DFT results

crystal	case	method	remark	result
amorphous InGaZnO4 of low density (5.53 g/cm³)	O atom (bonded to 1 In, 1 Ga and 1 Zn; to 1 In, 1 Ga and 2 Zn without the defect; 1.81 Å from the defect) at interstitial H (charge -1; as a hydroxyl; nearest metals Zn at 2.3 Å, In at 2.6 Å, Zn at 2.9 Å, In at 2.9 Å and Ga at 2.9 Å)	DFT-r2SCAN	not checked against measurements; a learned potential made the glass; metals trap two of the electrons, and in HSE06 such forms are almost never as stable as charge +1; without the cell's charged background, about 0.2 eV higher per unit of positive charge; with the core hole its sign may differ	O 1s binding energy shift in the initial-state approximation, relative to the O mean in the pristine film -0.23 eV; initial-state O 1s core-level binding energy shift relative to the same atom in the defect-free structure -0.15 eV
amorphous In-Ga-Zn oxide (In:Ga:Zn = 2:2:1)	O atom (bonded to 2 In and 1 Ga at 1.83 to 2.24 Å), defect-free, quenched sample 2	DFT-r2SCAN	such values missed their lab check; a learned potential made the glass; the sign means little, as η is near 1	electric quadrupole coupling constant C_Q of the O-17 nucleus 3.70 MHz; electric field gradient asymmetry parameter 0.91
free-standing HfO2 slab (parent phase: antipolar orthorhombic Pbca, orientation: (100), cation layers: 6)	indices based on a 10.0 × 5.2 × 5.0 Å unit cell, -3% in-plane biaxial strain, no adsorbates	r2SCAN+rVV10	not checked against measurements; it may have no barrier to the lower form; only metastable; the k-mesh can miss a band edge	mean IE of the two faces 7.76 eV; electron affinity averaged over both surfaces 3.58 eV; calculated bandgap (counting any surface states) 4.18 eV
IrH2 + F⁺ + 2e⁻ channel in the electron ionization of gas-phase IrH2F	-	ωB97M-V//ωB97X-D3(BJ)	not checked against measurements	E_th (thermochemical, 0 K) 21.49 eV